Within DFT (PBEsol), the (10-10) surface of La3Pd2NiSn3 in P-62m (13.1 Å film) is found to have a surface formation energy of 1.18 J m-2.
trigonal Hf₂Ni₄ZnAl(10-10) in P-3m1 (10.5 Å thin film) was studied in PET-OMat-S (machine-learned potential), where its surface formation energy equals 2.33 J m-2.
The (001) surface of TiNi2Cu in Pmmn (8.7 Å film) was studied in DFT (PBEsol), where its surface formation energy equals 2.28 J m-2.
As measured, HFeO2 (lepidocrocite (γ), Cmcm) has a mean surface energy of 0.62 J/m² (surface enthalpy, unhydrated surface). The (100) surface of epsilon-HFeO2 in Pmn21 (8.3 Å film) was studied in r²SCAN+rVV10 (remark: doubtful: it includes the strain energy of another functional's geometry), where its surface formation energy equals 1.35 J m-2.